Calculated properties

* (001)-oriented Ba2Sb surface (space group I4/mmm): r2SCAN+rVV10 surface formation energy 0.45 J m-2
* (21-34)-oriented Y3CrO6 surface (space group R-3): r²SCAN surface formation energy 1.38 J m-2
* (001)-oriented AgCu2PS4 surface (space group I-42m): r²SCAN surface formation energy 0.36 J m-2
* Ca4Ti3O10 (space group Pbca), (010) surface: r2SCAN+rVV10 surface formation energy 1.26 J m-2
* BaNb2O6 (barium metaniobate) (space group C2221), (011)-oriented surface: r²SCAN surface formation energy 0.95 J m-2
* (211)-oriented cubic perovskite BaNbO3 surface (space group Pm-3m): r2SCAN+rVV10 surface formation energy 1.75 J m-2
* (001)-oriented Sr5Si7 surface (space group P21/m): r2SCAN+rVV10 surface formation energy 0.58 J m-2
* (20-1)-oriented Ge2AsTe4 surface (space group C2/m): r2SCAN+rVV10 surface formation energy 0.24 J m-2
* Sr3NiOs2O9 (space group P-3m1), (10-11) surface: r²SCAN (remark: may be polar) surface formation energy 1.32 J m-2
* CaMnSb2 (space group P4/nmm), (001) surface: r²SCAN surface formation energy 0.77 J m-2
* (10-11)-oriented Sr2Au6Ge3 surface (space group P-62m): r²SCAN surface formation energy 0.81 J m-2
* (041)-oriented CsYZnTe3 surface (space group Cmcm): r²SCAN surface formation energy 0.30 J m-2
* (130)-oriented Sc11Rh4In9 surface (space group Cmmm): r2SCAN+rVV10 surface formation energy 1.62 J m-2
* (410)-oriented calcium ferrite-type strontium indate surface: r2SCAN+rVV10 surface formation energy 1.48 J m-2
* (110)-oriented Na8BeAl4Si7O24Cl2 surface (space group P-4): r²SCAN (remark: perhaps lowered by a distortion) surface formation energy 1.26 J m-2
* KAlTe2 (space group I4/mcm), (110) surface: r2SCAN+rVV10 (remark: may be polar) surface formation energy 0.87 J m-2
* (211)-oriented Ga2TeSe2 surface (space group I41md): r2SCAN+rVV10 (remark: may be polar) surface formation energy 0.62 J m-2
* (100)-oriented BaCd2O3 surface (space group Imm2): r²SCAN surface formation energy 0.71 J m-2
* (0001)-oriented tetradymite-type Sb2Te2Se surface (space group R-3m): r2SCAN+rVV10 surface formation energy 0.16 J m-2
* (20-21)-oriented Re2C surface (space group P63/mmc): r²SCAN surface formation energy 3.86 J m-2
* Ca3ZnO (space group Cmcm), (130) surface: r²SCAN surface formation energy 0.56 J m-2
* (103)-oriented Mg2CdZnS4 surface (space group I-42m): r²SCAN surface formation energy 0.74 J m-2
* (10-10)-oriented Ta3Te4 surface (space group P63/m): r2SCAN+rVV10 surface formation energy 0.65 J m-2
* (310)-oriented ScFe4Ga4Al4 surface (space group I4/mmm): r²SCAN surface formation energy 1.73 J m-2